formula, space group, functional, remark, "energy of mixing ΔE_mix (reference states: MgThI6 and MgThBr6, both in space group P-31m) [meV atom⁻¹]"
MgThI4Br2, C2/m, r2SCAN+rVV10, doubtful: it includes the strain energy of another functional's geometry, 2.091